Q: What does AM05 give for the strontium platinum silicide SrPt3Si2 in P6/mmm?
A: The DOS within ~0.4 eV of E_F is 0.463 states/eV per atom, the Voigt–Reuss–Hill shear modulus is 54.60 GPa, the E_Hill is 146.4 GPa, the elastic stiffness c11 is 194.3 GPa, the elastic stiffness c12 is 110.5 GPa and the elastic stiffness c13 is 124.7 GPa.

Task: estimate the PBEsol result for ordered Sc2Hf0.5Ti0.5NbGe2 in I-42m.
Answer: DOS within ~0.4 eV of E_F 0.771 states/eV per atom and energy of mixing ΔE_mix (reference states: Sc2TiNbGe2 and Sc2HfNbGe2, both in space group P-4m2) 4.744 meV atom⁻¹

Q: What does r2SCAN give for Cd_Zn (site 2 of 3) in Sr-Au-Zn-Sn compound Sr2AuZn4Sn3 in C222 (1 in 12)?
A: The DOS within ~0.4 eV of E_F is 0.310 states/eV per atom.

Q: What does PBEsol give for As_Si (next to 3 Pd, 1 Si and 5 Ti) in titanium palladium silicide Ti2PdSi2 in C2/m (1 in 12)?
A: The DOS within ~0.4 eV of E_F is 0.610 states/eV per atom.

Q: What does r2SCAN+D3(BJ)-ATM give for the Zr-Au-Ag compound ZrAu6Ag in C2/m?
A: The DOS within ~0.4 eV of E_F is 0.376 states/eV per atom.

Task: estimate the HISS result for a neutral H interstitial in Zr3AuC in Cmcm (30-atom cell).
Answer: DOS within ~0.4 eV of E_F 0.408 states/eV per atom

Q: What does SCAN give for Sn3SbBi3 in P-1?
A: The DOS within ~0.4 eV of E_F is 0.527 states/eV per atom.

Task: estimate the HSE06 result for ordered In0.8Al0.2P0.2Sb0.8 in R3m.
Answer: DOS within ~0.4 eV of E_F 0.034 states/eV per atom

Task: estimate the HSE06 result for neutral Bi_i in nickel bismuth oxide NiBi2O6 in Pnnm (36-atom cell).
Answer: DOS within ~0.4 eV of E_F 0.120 states/eV per atom

Q: What does MS1 give for the hafnium titanium tantalum nitride HfTi2TaN4 in P3m1?
A: The DOS within ~0.4 eV of E_F is 0.356 states/eV per atom.

Q: What does r2SCAN+D3(BJ)+SOC give for In_Sn (site 3 of 3) in Au-Cu-Sn compound AuCu7Sn8 in P2/m (1 in 16)?
A: The DOS within ~0.4 eV of E_F is 0.309 states/eV per atom.

Q: What does HISS give for neutral O_i in hafnium tantalum carbide Hf5TaC2 in P3m1 (32-atom cell)?
A: The DOS within ~0.4 eV of E_F is 0.437 states/eV per atom.

Task: estimate the HSEsol result for Hg substituting for In in Ti3Ir4In in P4/mmm (1 in 4).
Answer: DOS within ~0.4 eV of E_F 0.371 states/eV per atom

Task: estimate the PBEsol result for Zn_Ta in tantalum sulfide TaS2 in R-3m (1 in 8).
Answer: DOS within ~0.4 eV of E_F 0.386 states/eV per atom

Q: What does mTASK give for Ga3NPSb in C2?
A: The DOS within ~0.4 eV of E_F is 0.162 states/eV per atom.

Task: estimate the r2SCAN result for neutral Va_Sc (next to 7 Ir, 1 Pt and 6 Sc) in Sc-Ir-Pt compound Sc6Ir5Pt in Cmmm (36-atom cell).
Answer: DOS within ~0.4 eV of E_F 0.311 states/eV per atom

Task: estimate the mBEEF result for the Mg-Ru-Pt compound Mg2RuPt9 in P4/mmm.
Answer: DOS within ~0.4 eV of E_F 0.901 states/eV per atom

Q: What does r2SCAN+SOC give for Sb_S (site 3 of 8) in niobium tin sulfide NbSn3S8 in P3m1 (1 in 24)?
A: The DOS within ~0.4 eV of E_F is 0.283 states/eV per atom.

Task: estimate the HSE06 result for Hf_Ti (site 4 of 4) in Ti-Ru-Ni-Al compound Ti4Ru2NiAl9 in P4mm (1 in 8).
Answer: DOS within ~0.4 eV of E_F 0.478 states/eV per atom

Q: What does r2SCAN give for BaIrGe in P213?
A: The DOS within ~0.4 eV of E_F is 0.581 states/eV per atom.

Task: estimate the vdW-DF-C09 result for the Ru-Rh-Al compound Ru3RhAl8 in C2/m.
Answer: DOS within ~0.4 eV of E_F 0.339 states/eV per atom

Q: What does r2SCAN give for Fe3O4 in Amm2?
A: The DOS within ~0.4 eV of E_F is 0.298 states/eV per atom and the largest local spin magnetic moment μ_spin is 3.805 Bohr magnetons.
In the lab, Fe3O4 (Fd-3m) shows an ordered moment of 3.82 μB (single crystal, for Fe, 298 K, A (tetrahedral) site, 1.2% Ti, room temperature uncertain).

Task: estimate the rev-vdW-DF2 result for Mo_Ta in Ta2AlC MAX phase (1 in 16).
Answer: DOS within ~0.4 eV of E_F 0.336 states/eV per atom

Q: What does PBEsol give for a neutral O interstitial in La2AgSi3 in P-6m2 (24-atom cell)?
A: The DOS within ~0.4 eV of E_F is 0.522 states/eV per atom.